First-principles data

With r²SCAN+rVV10, we obtain for hexagonal RbC₂ (P6₃/mmc) a density of 2.35 g/cm³, an energy above competing phases of 24 meV/atom, a cohesive energy of 5.43 eV/atom and a states at Fermi level of 0.42 per eV per atom.